{"formula": "cubic rocksalt (B1) AlN with beryllium and germanium substituting 4.17% and 4.17% of the cations, respectively", "case": "cell and ions relaxed to zero stress, single Al44Be2Ge2N48 SQS cell", "xc": "r2SCAN+rVV10", "mean Bader charge of Al [e]": 2.54, "mean Bader charge of Ge [e]": 2.21, "mean Bader charge of Be [e]": 1.75, "mean Bader charge of N [e]": -2.50}
{"formula": "layered hexagonal (held flat) AlN with Ca on 16.7% of the cation sites and Si on 16.7% of the cation sites", "case": "clamped to the wurtzite phase's (0001) plane at +1% biaxial strain, one quasi-random Al32Ca8Si8N48 cell", "xc": "r2SCAN+rVV10", "mean Bader charge of Al [e]": 2.51, "mean Bader charge of Ca [e]": 1.38, "mean Bader charge of Si [e]": 3.11, "mean Bader charge of N [e]": -2.42}